First-principles data

interstitial O near the interface of amorphous SiO2 on amorphous InGaZnO4 (6.2 Å into the amorphous InGaZnO4 from interface 2, bonded to 1 In + 1 O + 1 Zn at charge +2, bonded to 2 Ga + 1 In + 1 Zn at charge -2) was studied in r2SCAN (remark: one site in one model; a metastable level in HSE06; the glass itself may hold the carrier; not converged with the cell's size; an unsure charge correction; the same calculation in HSE06 missed its lab check), where its Et − Ev (+2/+1), a-InGaZnO4 equals 0.42 eV. an O vacancy with added S near the interface of amorphous Al2O3 on amorphous InGaZnO4 (0.7 Å into the amorphous InGaZnO4 from interface 2) was studied in TASK (remark: one site in one model; a metastable level in HSE06; the glass itself may hold the carrier; a nearby site is lower; a lower state of another sort isn't counted; includes a wider rearrangement of the stack; the same calculation in HSE06 missed its lab check), where its Et − Ev (+2/+1), a-InGaZnO4 equals 0.79 eV.